Computed values

DFT (PBEsol) run on MnAlSi (P4/nmm) finished: net moment = 0.52 μB/atom
PET-OMAD-S (machine-learned potential) run on scandium silver selenide ScAgSe₂ (P4̄2₁m, #113) finished: elastic constant C44 = 38.90 GPa, Poisson's ratio (Hill average) = 0.282, longitudinal speed of sound in a polycrystal = 4.102 km/s, transverse speed of sound in a polycrystal = 2.259 km/s, elastic Debye temperature = 272.3 K
DFT (PBEsol) run on MnPt8 (I4/mmm) finished: net moment = 0.50 μB/atom
HISS run on Al₆P₂As₃Sb (Pmm2, #25) finished: computed band gap = 1.52 eV
DFT-LDA run on silver copper aluminum selenide AgCuAl₂Se₄ (I4̄2m, #121) finished: hole mass (harmonic mean over directions) = 0.237 m_e
HISS+SOC run on Cs3Rb5Se4 (Pm) finished: mean electron mass = 0.31 m_e
r2SCAN meta-GGA run on intermetallic MgPt₂In (I4/mmm, #139), (001) biaxial strain, ε = -1.5% finished: strain normal to the (001) plane = 1.538 %
DFT (PBEsol) run on Al8PAs3Sb4 (R3m) finished: transverse speed of sound in a polycrystal = 2.932 km/s, elastic Debye temperature = 329.8 K
DFT (PBEsol) run on AgGa₂PTe₂ (I4̄m2, #119) finished: lowest optical phonon at the zone centre (negative if imaginary) = 27.08 cm⁻¹
SCAN run on scandium gallium aluminum nitride Sc₂GaAlN₄ (I4̄, #82) finished: mean electron mass = 1.82 m_e
r2SCAN meta-GGA run on yttrium ruthenium gallium boride YRu₂Ga₂B (P4/mmm, #123) finished: lattice constant a = 4.158 Å, lattice constant c = 5.410 Å, density = 7.833 g/cm³, mean distance to the nearest neighbour = 2.314 Å
DFT (PBEsol) run on intermetallic Ag₂AuCu (P4/mmm, #123) finished: energy of formation = 0.02 eV/atom
LDA+U run on HfVSi₂O₇ (C2, #5) (remark: doubtful) finished: hole mass (harmonic mean over directions) = 6.275 m_e
r2SCAN meta-GGA run on LiBTiO4 (I-4) (remark: doubtful) finished: hole mass (harmonic mean over directions) = 4.276 m_e
LC-ωPBE run on strontium telluride Sr₄Te₃ (R3̄m, #166), at a pressure of 1 GPa finished: volume = 39.4 Å³/atom
DFT (PBEsol) run on PtCd (P4/nmm) finished: phonon-limited resistivity at 300 K = 8.0 μΩ cm
DFT-LDA run on magnesium silver aluminum telluride Mg₂AgAlTe₄ (I4̄2m, #121) finished: mean electron mass = 0.14 m_e
HSE06+D3 run on As₄Se₃SBr₄ (Cm, #8) finished: volume = 27.6 Å³/atom
DFT (PBEsol) run on Zn₄SSe₂Te (Cm, #8) finished: bulk modulus = 63 GPa
DFT (PBEsol) run on Al₅N₄As (Imm2, #44) finished: volume = 12.1 Å³/atom
r2SCAN meta-GGA run on Mg2AgInSe4 (I-42m), +1.5% biaxial strain in the (100) plane, other dimensions held (remark: without LO-TO splitting) finished: top optical phonon = 268 cm-1
DFT-LDA run on silver selenide Ag₂Se (P2₁2₁2₁, #19) (remark: doubtful: it includes the strain energy of another functional's geometry) finished: energy of formation = 0.02 eV/atom; vs observed: formation enthalpy = -9 kcal/mol (298 K)
HISS run on intermetallic Pd₅In (P6̄2m, #189), at the lattice parameters of Ag₅In finished: computed band gap = 0.00 eV
r2SCAN meta-GGA run on δ-TaNO, (001) biaxial strain, ε = -0.75% finished: energy relative to the unstrained cell = 1.727 meV/atom, mean in-plane stress, positive in tension = -2.806 GPa